Compound	Symmetry	Case	Theory	Result
Rh4NiZn	C2/m	(010) surface, 15.7 Å film	r2SCAN+rVV10	density of states within about 0.2 eV of the Fermi level 1.483 states/eV per atom
(10-10) LaRhIn surface	P-62m, No. 189	6.5 Å film	r2SCAN+D3(BJ)	density of states within about 0.2 eV of the Fermi level 0.637 states/eV per atom
Ta2W3	-	(001) film, about 8 Å thick ({100} on the underlying cubic axes), with Nb for the outermost W	HSE06	density of states within about 0.2 eV of the Fermi level 0.877 states/eV per atom
Hf2Co6B	-	slab model of the (111) surface, about 9 Å thick (on the ordered crystal's own axes), with Ni for the outermost Co	PBEsol	density of states within about 0.2 eV of the Fermi level 0.619 states/eV per atom; spin polarisation near the Fermi level -34.28 %; largest spin moment on one atom 0.307 μB
Y3IrAu2In3	P-62m, No. 189	-	vdW-DF-C09	density of states within about 0.2 eV of the Fermi level 0.699 states/eV per atom
Ru2Al3	I4/mmm, No. 139	-	PBEsol	density of states within about 0.2 eV of the Fermi level 0.284 states/eV per atom
BaCuSn3	I4mm, No. 107	-	r2SCAN	density of states within about 0.2 eV of the Fermi level 0.238 states/eV per atom
Zr2TaSi2	P4/mbm, No. 127	-	vdW-DF-C09	density of states within about 0.2 eV of the Fermi level 0.414 states/eV per atom
Zr2TiSi2	P4/mbm	(100) surface, 13.6 Å film	LDA	density of states within about 0.2 eV of the Fermi level 1.105 states/eV per atom
Ca2GaSi	Amm2, No. 38	-	vdW-DF3-opt1	density of states within about 0.2 eV of the Fermi level 0.343 states/eV per atom; mean Fermi velocity 4.015 10⁵ m/s
(110) LaPdIn4 surface	Cmcm, No. 63	8.8 Å film	PBEsol	density of states within about 0.2 eV of the Fermi level 0.685 states/eV per atom
(001) Mo2VO6 surface	P42/mnm, No. 136	16.6 Å film	PBEsol	density of states within about 0.2 eV of the Fermi level 0.455 states/eV per atom; spin polarisation near the Fermi level 28.13 %; largest spin moment on one atom 0.780 μB